Computed values

formula	symmetry	theory	computed band gap [eV]
NiPdSe3	P21/m	HSE06 hybrid DFT	0.00
CsK3Cd2Pb2	Pm	HSE06 hybrid DFT	0.30
Rb4LiCu3F12	I4/mmm	HSE06 hybrid DFT	1.65
SrPd2F6	C2/m	HSE06 hybrid DFT	2.38
Cs2SnAs2	Ibam	HSE06 hybrid DFT	1.68
ordered TiI0.5Br1.5	Pmn21	r2SCAN+U+rVV10	2.09
Ba2YbTaO6	Fm-3m	HSE06 hybrid DFT	4.91
Ag8SnTe6	Pmn21	r2SCAN+rVV10	0.44
SrLaReN4	P21/m	HSE06 hybrid DFT	3.30
C12H16MgO8	P21/c	r2SCAN+rVV10	3.76
Rb2Na3Br5	C2/m	r2SCAN+rVV10	4.61
Sr2PdH4	Pnma	HSE06 hybrid DFT	2.52
KTl3(CO3)4	R32	r2SCAN meta-GGA	0.00
PdTi4S8	C2/m	HSE06 hybrid DFT	0.00
Rb2YNp3O12	P-1	r2SCAN+U	1.52
CaSn5Te6	C2/m	HSE06 hybrid DFT	0.64
Cu2C5NH4SBr	Pc	HSE06 hybrid DFT	2.62
Ba2MnZrS6	P21/c	HSE06 hybrid DFT	0.10
CeNbN3	P21/m	HSE06 hybrid DFT	2.10
ordered MgTe0.5Se0.5	R-3m	HSE06 hybrid DFT	1.17
C17H15N3	P-1	HSE06 hybrid DFT	2.88
C12H13N3O	P-1	HSE06 hybrid DFT	3.93
Na2Tl3OsO6	C2/m	HSE06 hybrid DFT	0.07
In5S8	F-43m	HSE06 hybrid DFT	0.00